Formula; System; Functional; Remark; Parent-crystal ΔE vs. bulk monoclinic (P21/c) [meV per cation]
freestanding Hf0.5Zr0.5O2 membrane with (010) faces and 3 cation layers, derived from the polar oIII polymorph (Pca2_1); polar axis c, Hf and Zr in alternate planes, bare; PBEsol on r²SCAN+rVV10 geometries; not checked against measurements; 55.2
unsupported 2-cation-layer ZrO2 (010) slab cleaved from the centrosymmetric orthorhombic Pbcn phase; indexed on a 5.0 × 5.6 × 5.2 Å cell, bare; one-shot HSE06 on r²SCAN+rVV10 orbitals and geometries; not checked against measurements; 108.6